First-principles data

Within r²SCAN, Ag3SiS4 (No. 31) is found to have a volumetric mass density of 4.62 g/cm^3, an energy relative to competing phases of 31 meV atom⁻¹, a crystal binding energy relative to isolated atoms of 3.48 eV/atom and a Fermi-level density of states of 0.68 per eV per atom. Within rev-vdW-DF2, Ge5Te6 (No. 166) is found to have a magnetization M of 0.00 μB per atom. Ti4GaSn (No. 187) was studied in r²SCAN, where its magnetization M equals 0.14 μB per atom. Within perturbation theory (r²SCAN), zirconium(IV) selenide (ZrSe2) (No. 164) is found to have an AMSET input high-frequency relative permittivity of 10.6. Within G₀W₀@r²SCAN, Hf4CdC3 (No. 194) is found to have an excited-electron lifetime at 2 eV from one-shot GW of 7.9 fs, a G0W0 electron inelastic mean free path at 2 eV of 3.1 nm, a G0W0 electron inelastic mean free path at 5 eV of 1.1 nm, a G0W0 quasiparticle lifetime of holes 2 eV below the Fermi level of 8.6 fs and a G0W0 hole inelastic mean free path at 2 eV of 3.29 nm. Zr2TaGe2 (No. 127) was studied in the Boltzmann equation for a metal (on r²SCAN's electron-phonon coupling, with PBEsol's spin-orbit correction), where its conduction-electron mean free path at 300 K calculated with r2SCAN plus any correction for spin-orbit interaction equals 10.4 nm, its ρph(300 K) equals 20.98 μΩ cm, its r2SCAN square-wire resistivity ρ (w = 8 nm, T = 300 K, any SOC correction included) equals 46.0 μΩ cm, its Drude relaxation time at 300 K (r2SCAN, with any spin-orbit correction) equals 20.2 fs, its resistivity anisotropy ρ_max/ρ_min (r2SCAN, with any spin-orbit correction) equals 1.28 and its r2SCAN electron-phonon resistivity at 300 K in the lowest-resistivity direction, including any SOC correction equals 19.44 μΩ cm. high-temperature lanthanum orthoborate was studied in r²SCAN, where its volumetric mass density equals 5.11 g/cm^3, its energy relative to competing phases equals 16 meV atom⁻¹ and its crystal binding energy relative to isolated atoms equals 7.03 eV/atom. Experiment gives it a density of 5.12 g/cm³ (high-temperature monoclinic, X-ray density). Within r²SCAN+U, Cu2CoSiO5 (C2/m) is found to have a ΔEf of -1.67 eV/atom. Within r²SCAN, YPd2Ge (No. 62) is found to have a highest Γ-point phonon frequency without LO–TO splitting of 245 cm⁻¹, a minimum optical vibrational frequency of 52 cm⁻¹ and a frequency of Y vibrating in phase with its periodic images of 134.3 cm⁻¹. Within anisotropic Eliashberg theory in r²SCAN, molybdenum nickel boride (Mo2NiB2) (No. 71) is found to have an anisotropic Eliashberg Tc with the r2SCAN functional (incl. SOC correction, if any) of 0.0 K. Within ensemble Monte Carlo (on r²SCAN's valleys corrected by HSE06), Al4SbAs3 (P-43m) is found to have a relative decrease in electron velocity between the peak-velocity field and twice that field of 11 %, an electron peak velocity v_peak of 1.50 10⁷ cm/s, a field required for 90% of maximum electron velocity of 27 kV/cm, a MC-simulated electron mobility μn along the applied field of 1400 cm²/(V s), an average carrier energy for electrons under a 100 kV/cm applied field of 0.371 eV and a transient electron drift velocity averaged over the initial 50 nm at 100 kV/cm of 2.00 10⁷ cm/s. Ta6Cu8Be15 (331) (No. 225) was studied in r²SCAN, where its surface energy σ equals 2.87 J/m². Within r²SCAN+DMFT at 600 K with a fixed double counting, W2MoMn3B4 (No. 38) is found to have a resistivity change with the assumed scattering rate scaled by 0.1 of 12 %, a S²σ (paramagnetic, DMFT, T = 600 K) of 0.7 μW/(cm K²) and a paramagnetic DMFT electronic thermal conductivity at 600 K of 14.0 W m⁻¹ K⁻¹. Ta4NbGe3 (No. 140) was studied in r²SCAN, where its shear modulus μ equals 106 GPa and its Young's modulus E equals 272 GPa. Within r²SCAN+rVV10, the (102) surface of KBaCu2Te4 (I4mm) is found to have a surface energy σ of 0.46 J/m². BaCu2S2 (001) (No. 141) was studied in r²SCAN (remark: may be polar), where its surface energy σ equals 0.92 J/m².